alpha-quartz SiO2 (space group P3221), C on O's site next to Mg on Si's site, charge -1, spin 1/2, about C1 symmetry, nucleus: Si with 4 O at 1.60 to 1.63 Å, 2.9 Å from the atom with the most spin by HSE06 hybrid DFT → net spin on the atom (in its Voronoi cell) 0.011 electrons, net s spin on the atom (in its PAW sphere) 0.001 electrons, net p spin on the atom (in its PAW sphere) 0.004 electrons, net d spin on the atom (in its PAW sphere) 0.004 electrons
beta-silicon nitride, pair made of titanium replacing silicon and hydrogen at an interstitial site, charge -2, spin 1/2, about Cs symmetry, nucleus: Ti with 1 H at 1.78 Å and 4 N at 1.93 to 2.07 Å, part of the defect and with the most spin by PBEsol on HSE06 geometries → net spin on the atom (in its Voronoi cell) 0.725 electrons
HfSiO4 (hafnium silicate) (space group I41/amd), vacant hafnium site, charge -3, spin 1/2, about Cs symmetry, nucleus: Hf with 8 O at 2.11 to 2.26 Å, 4.56 Å from the atom with the most spin by DD-PBE0 on HSE06 geometries (remark: this charge is never the stable one) → net spin on the atom (in its Voronoi cell) -0.001 electrons
diamond cubic silicon (space group Fd-3m), pair made of aluminum at a substitutional site and nitrogen at a substitutional site, charge -1, spin 1/2, about Cs symmetry, nucleus: Si with 4 Si at 2.35 to 2.36 Å, 3.75 Å from the atom with the most spin, mean of 2 alike by DD-PBE0 on HSE06 geometries → net spin on the atom (in its Voronoi cell) 0.036 electrons